Relaxed structures from a DFT study of Sn on Ga's site near the interface of amorphous Al2O3 on amorphous InGa3Zn2O8

They can include metastable forms and reference structures, such as a clean host or a free molecule. Learned potentials proposed many of the starting structures, and made any amorphous part.

A periodic cell (Al104Ga59In20O316SnZn40, net moment 1 μB), relaxed in HSE06:
540
Lattice="11 11 0 -11 11 0 0 0 25.3497" pbc="T T T"
Ga -2.628 3.934 0.22
O -3.136 9.359 0.223
O 7.864 9.362 0.221
Ga -2.634 14.932 0.218
O 0.273 9.901 0.275
O 0.28 20.899 0.271
In 2.53 3.889 0.394
In 2.526 14.903 0.404
O -5.386 7.194 0.715
O 5.614 7.187 0.706
Zn -3.471 11.3 0.69
Zn 7.536 11.307 0.693
Zn -7.402 11.677 0.671
Zn 3.583 11.691 0.664
Ga -1.42 9.08 0.926
Ga -5.461 16.233 0.931
Ga 5.54 16.24 0.95
Ga -1.418 20.082 0.92
Ga 3.431 7.325 0.968
Ga 3.441 18.336 0.985
O -2.056 5.489 1.147
O 3.684 5.46 1.11
O -2.055 16.485 1.142
O 3.684 16.468 1.122
In -0.027 6.189 1.233
O 1.508 7.715 1.17
O -5.211 14.176 1.189
O 5.785 14.188 1.198
In -0.027 17.188 1.227
O 1.511 18.713 1.175
O -2.018 2.856 1.597
O -2.026 13.854 1.597
O 0.342 0.994 1.733
Zn -0.07 2.881 1.653
O 3.272 10.133 1.737
O 0.336 11.995 1.73
O -8.029 13.302 1.668
O 2.964 13.309 1.669
Zn -0.078 13.881 1.651
O -7.72 10.124 1.751
Zn -9.564 9.694 1.884
Zn 1.434 9.689 1.883
O -2.026 10.536 2.144
O 8.98 10.54 2.137
O -4.727 11.34 2.184
O 6.284 11.357 2.187
O 0.732 4.484 2.343
O -1.127 7.795 2.33
O 0.74 15.483 2.331
O -1.127 18.795 2.319
Ga -4.958 13.085 2.604
Ga 6.043 13.099 2.613
O 3.928 7.821 2.726
O -5.017 5.515 2.787
Zn -2.701 6.41 2.77
O -7.073 7.819 2.756
O -5.011 16.504 2.765
Zn -2.696 17.407 2.767
O -3.755 7.996 3.116
O 7.247 7.999 3.083
Ga -0.712 11.382 3.126
Ga 10.285 11.387 3.128
Zn -2.317 3.668 3.278
Ga -5.393 7.29 3.325
Ga 5.611 7.285 3.276
Zn -2.335 14.66 3.278
Ga 3.845 9.89 3.442
Ga -8.179 13.012 3.449
Ga -7.158 9.879 3.464
In -3.721 10.005 3.47
In 7.287 10.004 3.46
Ga 2.82 13.024 3.452
O 0.37 9.838 3.589
O 0.369 20.841 3.588
O -6.35 13.528 3.847
O 0.952 6.734 3.891
O -3.725 13.417 3.937
O 7.275 13.446 3.94
O 4.648 13.544 3.855
Zn -6.227 15.563 3.882
Zn 4.769 15.579 3.909
O 0.944 17.734 3.885
Ga -0.29 8.079 3.965
Ga -0.296 19.083 3.953
Ga 1.261 4.825 4.073
O -8.144 11.356 4.145
O 2.861 11.364 4.135
Ga 1.253 15.825 4.067
O -1.003 1.832 4.284
O -2.313 5.235 4.307
Zn 2.814 7.135 4.266
O -1.001 12.816 4.29
O -2.319 16.227 4.302
Zn 2.796 18.137 4.296
O -5.588 9.75 4.395
O 5.417 9.765 4.368
O 1.758 2.955 4.566
O 3.105 5.207 4.642
O 1.75 13.961 4.567
O 3.093 16.211 4.661
O 8.61 10.671 4.949
O -8.054 8.916 5.021
O 2.958 8.916 4.991
O -2.393 10.651 4.964
O 5.134 7.216 5.105
Zn -9.415 10.334 5.123
Zn 1.599 10.329 5.112
O -5.875 7.21 5.152
Ga -2.698 12.497 5.217
Ga 8.294 12.513 5.212
O -0.948 8.017 5.65
Ga -5.523 13.438 5.551
Ga 5.468 13.453 5.563
O -5.1 15.242 5.599
O 5.895 15.259 5.626
O -0.989 19.016 5.62
O 0.526 4.695 5.817
O 0.509 15.702 5.806
Zn -0.311 2.91 5.864
Ga 4.621 8.849 5.93
Zn -0.316 13.917 5.86
Ga -6.402 8.836 5.973
O -4.363 12.144 6.122
O 6.634 12.163 6.126
In -3.2 4.971 6.206
In -3.203 15.966 6.205
Zn 4.804 5.853 6.365
Zn 4.797 16.859 6.429
O -2.256 2.852 6.5
In 2.437 3.833 6.5
O -2.255 13.841 6.499
In 2.426 14.873 6.506
Zn -0.247 6.322 6.604
Zn -0.268 17.338 6.577
In -1.898 9.55 6.712
In 9.104 9.567 6.698
O 0.606 10.281 6.713
O -6.957 13.414 6.726
O 4.027 13.446 6.729
O 0.562 21.285 6.706
O -6.465 10.421 7
O 4.531 10.44 6.959
O 7.079 9.17 7.206
O -3.91 9.154 7.258
O 0.947 2.465 7.442
Ga -4.695 10.8 7.379
Ga 6.296 10.814 7.384
O 0.945 13.49 7.449
O -1.823 5.718 7.467
O 1.314 7.043 7.542
O -1.819 16.706 7.465
O 1.31 18.061 7.475
O -4.693 17.004 7.612
O 3.639 5.06 7.688
O -4.703 6 7.669
O 4.225 8.04 7.721
Zn 1.485 11.627 7.742
O 3.603 16.088 7.735
O -6.79 8.029 7.788
Ga 0.856 8.747 7.806
Zn -9.526 11.589 7.787
Ga 0.836 19.746 7.797
O -2.146 11.247 8.082
O 8.831 11.25 8.092
Ga -6.566 12.894 8.437
Ga 4.415 12.917 8.438
O -0.891 8.859 8.494
In -2.968 13.197 8.487
In 8.022 13.216 8.485
O -0.916 19.82 8.466
Ga 3.854 9.769 8.622
Zn 2.925 6.689 8.667
In 6.167 7.812 8.733
Ga -7.148 9.761 8.673
O -4.885 12.141 8.703
O 6.1 12.167 8.699
Zn 2.847 17.687 8.705
In -4.831 7.803 8.803
O -8.975 9.51 8.921
O -7.862 11.719 8.89
O 3.126 11.715 8.851
Ga -5.575 15.814 8.892
O 2.058 9.459 8.951
O -3.894 14.979 9.023
Ga 5.441 15.822 8.961
O -3.886 3.986 9.086
Ga 0.351 2.744 9.211
Zn -2.223 5.137 9.245
Ga 0.365 13.735 9.225
Zn -2.217 16.094 9.225
O -1.369 3.213 9.527
O -1.358 14.204 9.542
O 5.467 9.696 9.586
O -6.525 14.279 9.637
O 4.46 14.294 9.642
O 0.245 0.872 9.684
O -5.536 9.673 9.65
O 0.251 11.862 9.688
O 1.606 3.944 9.825
Ga -1.41 10.926 9.787
Ga 9.577 10.95 9.792
O 4.799 6.284 9.875
Ga -1.498 7.9 9.938
O 1.588 14.953 9.865
Ga -1.542 18.907 9.927
O -6.143 6.284 9.984
O -3.204 7.253 9.978
O -3.269 18.334 9.987
O -0.869 6.243 10.343
Zn 1.921 11.025 10.341
Zn -9.09 11.043 10.376
O -0.983 17.227 10.377
Zn -4.713 11.228 10.57
Zn 6.249 11.248 10.561
O -2.786 11.998 10.561
O 8.2 12.01 10.576
O 2.07 17.891 10.632
O 2.262 6.878 10.744
Ga 3.066 3.302 10.811
Ga 3.074 14.353 10.845
O -1.222 9.468 11.002
O -1.208 20.483 10.974
In 0.783 5.407 11.182
In 0.685 16.387 11.2
O -8.044 9.79 11.354
O 2.98 9.819 11.36
O -8.574 12.73 11.531
O 2.429 12.744 11.5
In -1.866 2.581 11.681
Ga 4.259 6.328 11.665
In -1.845 13.571 11.692
Zn -3.223 17.249 11.712
Zn -3.168 6.287 11.78
Ga 4.441 17.344 11.787
Ga 2.184 19.258 11.891
O -0.034 3.552 11.989
O 3.478 4.618 12.04
Ga 2.218 8.32 11.97
O -5.682 12.004 12.075
O 5.307 12.035 12.074
O -0.016 14.52 12.076
O -2.797 15.419 12.135
O 3.585 15.644 12.068
O -2.796 4.434 12.185
O 5.965 6.631 12.379
O -4.924 6.902 12.432
Zn 3.647 11.211 12.524
Zn -7.312 11.118 12.551
O -0.678 1.091 12.834
O -0.711 12.044 12.818
Ga 1.057 12.548 12.788
Ga -1.154 20.112 12.829
Ga 1.099 1.543 12.852
Ga -1.148 9.102 12.859
O -2.583 18.91 12.879
O 3.522 7.493 13.02
O -2.5 7.836 12.977
O 0.627 8.318 13.009
O 3.491 18.462 12.976
O 0.61 19.318 12.979
Sn 6.467 8.487 13.217
O 0.631 5.641 13.292
O 0.635 16.642 13.293
Ga -4.809 12.841 13.42
O 1.957 11.07 13.52
Ga 6.249 12.675 13.501
Ga -4.256 8.237 13.561
O -9.003 11.074 13.555
O -2.966 13.081 13.619
Al 0.058 4.053 13.705
O 8.083 13.086 13.679
O 6.026 14.542 13.713
O -4.993 14.65 13.69
Zn 4.157 4.179 13.761
O -4.433 10.029 13.802
Al -3.166 15.08 13.828
Al 0.149 15.053 13.848
Zn 4.195 15.09 13.788
Al -3.19 4.04 13.869
O 6.697 10.443 13.898
O 1.379 13.791 14.044
O 1.295 2.861 14.084
Al 0.71 7.046 14.288
Al 0.707 18.061 14.269
O -1.278 10.02 14.445
O 9.715 10.035 14.413
O -1.444 4.048 14.623
Ga -1.551 11.94 14.584
Ga 9.465 11.954 14.606
O -1.467 15 14.59
O -3.507 5.578 14.823
Al -7.249 7.498 14.819
O -3.475 16.617 14.771
Al 3.742 7.504 14.863
O 4.234 5.723 15.034
O 5.784 7.676 15.049
O 4.223 16.704 15.009
O -5.209 7.618 15.114
O -7.602 9.298 15.102
O 3.388 9.318 15.101
O -5.473 12.354 15.128
Al -8.953 10.483 15.189
Al 2.027 10.492 15.153
O 2.101 6.78 15.276
O -0.655 7.282 15.335
Al -4.511 10.841 15.335
O 5.561 12.424 15.278
O 2.101 17.808 15.259
O -0.673 18.304 15.297
O 3.327 3.445 15.498
Al 6.55 10.973 15.548
O 3.316 14.444 15.535
Al -5.084 16.811 15.587
Al -5.118 5.812 15.661
Al -2.216 6.491 15.738
Al -2.229 17.519 15.734
Al 1.512 13.519 15.821
Al 2.549 16.135 15.849
O -0.423 1.924 15.907
Al 1.476 2.527 15.858
Al 2.587 5.126 15.894
Al -1.014 8.996 15.946
O -2.917 11.373 15.918
O -0.431 12.907 15.878
O 0.837 15.3 15.864
Al -1.032 20.023 15.913
O 0.71 9.663 16.046
O 8.191 11.375 16.048
O 0.89 4.291 16.128
O -2.695 8.223 16.095
O -8.672 11.983 16.058
O 2.334 11.963 16.063
O -2.691 19.248 16.106
O 0.69 20.678 16.05
Al -6.172 13.713 16.162
Al 4.815 13.754 16.24
Al -1.106 3.593 16.411
Al -1.134 14.573 16.373
O -5.23 9.801 16.537
O -5.127 15.142 16.46
O 5.843 15.174 16.544
O 5.767 9.806 16.551
Al 6.639 8.235 16.729
Al -6.894 9.345 16.748
Al 4.098 9.375 16.738
Al -4.356 8.228 16.757
O -1.952 16.195 16.917
O -2.83 2.908 16.978
O -1.938 5.205 16.952
O -6.905 7.632 17.012
O 4.093 7.659 16.985
O -2.831 13.877 16.958
O -4.25 17.405 17.136
O -4.237 6.399 17.193
Al -3.613 15.425 17.344
Al -3.608 4.455 17.378
Al -2.945 12.218 17.478
O 2.719 5.323 17.633
O -8.06 10.206 17.622
Al 8.101 12.273 17.567
O 2.638 16.308 17.596
O 2.959 10.212 17.661
O -6.594 12.964 17.662
O 4.367 12.992 17.724
O 1.643 2.548 17.822
Al 1.207 9.637 17.777
O 1.624 13.585 17.77
Al 1.185 20.637 17.788
Al -8.224 12.039 17.922
Al 2.762 12.042 17.933
O -0.715 9.132 18.114
Al 2.926 17.974 18.146
O -0.714 20.142 18.148
O -0.591 3.484 18.234
Al 1.265 4.364 18.241
Al 2.954 6.995 18.155
O 1.494 7.974 18.238
O -0.588 14.493 18.191
O 1.48 18.969 18.231
O -4.367 11.624 18.335
O 6.627 11.644 18.325
Al 1.271 15.35 18.343
O 6.925 8.546 18.465
O -4.059 8.552 18.482
O -1.539 11.834 18.479
Al 0.016 12.825 18.528
Al 0.045 1.833 18.587
O 0.215 5.759 18.584
O -10.012 11.218 18.616
O 0.99 11.234 18.58
O 9.476 11.869 18.576
O 0.21 16.749 18.596
Al -1.448 16.081 18.943
Al -3.662 17.846 18.919
Al -1.43 5.081 18.968
Al -3.649 6.852 18.952
Al -0.151 7.454 18.963
Al -0.164 18.458 18.959
O -3.394 4.806 19.101
O -1.907 6.886 19.105
O -3.409 15.806 19.061
O -1.918 17.88 19.069
Al -5.762 12.564 19.207
Al 5.218 12.57 19.242
Al -1.441 10.269 19.342
Al -4.527 10.074 19.403
Al 6.474 10.077 19.388
Al 9.568 10.273 19.373
O -6.191 9.368 19.638
O 4.821 9.373 19.651
O -7.49 11.938 19.66
O 3.479 11.933 19.697
O 3.566 6.83 19.781
O 3.55 17.801 19.767
O 1.962 4.278 20.042
O -4.946 6.457 20.102
O 6.058 6.454 20.086
O -4.935 13.923 20.126
O 6.058 13.928 20.144
O 1.975 15.258 20.066
O -2.932 10.102 20.224
O 8.06 10.086 20.224
O 0.569 12.917 20.242
O 0.584 1.902 20.294
Al -9.921 11.156 20.504
Al 1.086 11.171 20.47
Al -4.766 15.713 20.516
Al 6.24 15.716 20.53
Al -6.004 7.848 20.626
Al 5.008 7.848 20.634
O -8.802 9.749 20.601
O 2.181 9.745 20.586
O -5.181 11.476 20.625
O 5.829 11.482 20.626
O -1.118 4.715 20.689
O 0.283 7.507 20.682
Al -7.128 10.48 20.671
Al 3.855 10.456 20.685
O -1.136 15.718 20.668
O 0.273 18.509 20.678
Al 3.031 5.506 20.793
O -0.461 10.346 20.769
Al 3.032 16.505 20.819
O -0.466 21.334 20.806
Al 1.419 3.073 21.231
Al 1.398 14.046 21.242
O 4.456 4.607 21.375
O 4.457 15.612 21.394
Al 0.15 5.835 21.535
Al 1.821 8.157 21.529
Al -4.331 12.833 21.475
Al 6.67 12.835 21.488
Al 0.128 16.839 21.523
Al 1.815 19.155 21.533
O -4.661 8.626 21.583
O 6.346 8.603 21.606
O 1.909 6.269 21.918
O -7.317 8.197 21.878
O 3.688 8.239 21.878
Al -3.291 9.587 21.883
Al 7.704 9.583 21.889
O 1.885 17.256 21.919
O -3.724 4.891 22.038
O -2.656 13.356 21.973
O 8.343 13.36 21.982
O -3.728 15.887 22.025
Al -2.038 4.232 22.149
Al -2.039 15.227 22.142
O -8.22 13.454 22.244
O -9.893 11.388 22.3
O 1.105 11.418 22.264
O 2.771 13.466 22.257
O 0.532 4.012 22.396
O 0.49 14.989 22.385
O -6.991 10.939 22.476
O 4.007 10.946 22.48
Al -0.277 10.189 22.581
Al -6.775 14.395 22.647
Al -0.281 21.178 22.61
O -1.807 9.066 22.709
Al 4.223 14.398 22.66
O -1.814 20.064 22.726
O -1.116 6.044 22.772
O -3.796 11.106 22.848
O -5.286 13.46 22.837
O 5.711 13.462 22.848
O -1.132 17.04 22.763
O 7.201 11.109 22.851
O 0.906 8.84 23.034
Al -8.421 11.833 23.043
Al 2.572 11.837 23.036
O 0.902 19.819 23.04
Al -4.344 5.777 23.446
O -5.91 6.408 23.435
O 5.086 6.412 23.416
Al -4.348 16.777 23.433
Al -1.666 7.485 23.54
Al -6.706 7.923 23.479
Al 4.295 7.931 23.474
Al -5.527 10.813 23.506
Al 5.468 10.819 23.515
Al -2.47 12.366 23.457
Al 8.53 12.368 23.464
Al -1.671 18.479 23.544
O -1.669 3.783 23.94
O -0.967 11.484 23.863
O 10.029 11.484 23.881
O -1.679 14.782 23.939
O -3.338 7.122 24.026
O -3.341 18.116 24.03
Al 0.096 3.982 24.062
O -5.533 9.153 24.132
O 5.464 9.159 24.14
Al 0.086 14.974 24.06
O -6.887 14.486 24.408
O 4.11 14.491 24.419
O -8.032 8.033 24.637
O 2.962 8.03 24.627
O -8.838 11.567 24.698
O 2.149 11.562 24.686
O -4.301 4.595 24.832
Al 1.126 8.399 24.774
Al -5.231 13.59 24.757
Al 5.767 13.597 24.768
O -4.306 15.59 24.82
Al 1.132 19.391 24.78
O -5.822 11.862 24.892
O 5.174 11.869 24.9
O -3.413 12.909 24.861
O 7.585 12.916 24.865
O 0.975 5.157 25.015
O -0.659 7.712 24.986
O 0.971 16.155 25.003
O -0.658 18.707 24.986
O 0.568 2.603 25.063
Al -4.348 8.194 25.051
Al 6.653 8.196 25.05
O 0.557 13.6 25.063
Al 0.448 0.759 25.216
Al 0.439 11.757 25.214
